We ran MACE-MPA-0 (machine-learned potential) on ordered Mg0.8Cd0.2O [Immm, no. 71] (remark: without LO-TO splitting) and found that its highest zone-center phonon is 574 cm-1.
When a thin (001)-oriented layer of NaCl (≈14 Å thick, Na → Ag substitution at the outermost Na sites) is calculated with GGA-PBEsol, the mean distance to the nearest neighbour is 2.722 Å, the height between the outermost atoms is 11.26 Å and the distance from a replaced site to the nearest atom of the rest of the film is 2.642 Å.